| crystal | case | theory | remark | segregation energy from the same sort of site in bulk TiSi2 (negative if bound) (most stable site) [eV] |
|---|---|---|---|---|
| P substituting for Si at the (113) twin boundary in C54 TiSi2 | 1.4 solute atoms per nm², with a the shortest axis and c the longest | r²SCAN | not checked against measurements | -0.20 |